| compound | symmetry | case | functional | smallest indium–phosphorus separation at maximum stress between atoms that were neighbours at zero strain [Å] | maximum In–P bond length at peak stress (bonds as defined in the unstrained crystal) [Å] |
|---|---|---|---|---|---|
| hexagonal InP (indium phosphide) | P6_3mc, No. 186 | hexagonal wurtzite, shear plane (0001), shear direction [2-1-10], cell otherwise free to deform | r²SCAN | 2.53 | 2.64 |